{"compound": "bixbyite yttrium oxide", "system": "defect pair of an Al-on-Y substitution and a N-on-O substitution, charge +3, C1 symmetry, local vibrational mode: the highest of 6", "method": "PBEsol at r2SCAN's lattice", "remark": "its lab check passed, but had no case like this", "harmonic wavenumber [cm-1]": 895}
{"compound": "gaseous SnMe2(SiH3)", "system": "name: dimethyl(silyl)tin", "method": "binary-encounter-Bethe (BEB) theory on G0W0 levels//ωB97X-D3(BJ)", "remark": "not checked against measurements", "total electron-impact ionization cross section at 8 eV [Å²]": 0.107, "total electron-impact ionization cross section at 10 eV [Å²]": 0.593, "total electron-impact ionization cross section at 12 eV [Å²]": 1.61, "total electron-impact ionization cross section at 15 eV [Å²]": 3.79, "total electron-impact ionization cross section at 20 eV [Å²]": 7.93, "total electron-impact ionization cross section at 30 eV [Å²]": 13.0}